Calculated properties

## silver copper bromide (AgCuBr₆) (P1̄, no. 2)
r2SCAN+rVV10 results
net magnetic moment: 0.00 μB per atom

## chromium neptunium molybdenum oxide (CrNpMoO₆) (P3̄1c, no. 163)
r2SCAN+U results
energy above hull: 116 meV/atom
density: 7.50 g/cm³
formation energy with spin-orbit coupling: -2.614 eV/atom